monoclinic KNiSbO₄ (space group Cm) by r2SCAN+U => density 4.66 g/cm³, energy above competing phases 38 meV/atom
Na6CrF12 (space group P-1) by HSE06 => theoretical band gap 0.88 eV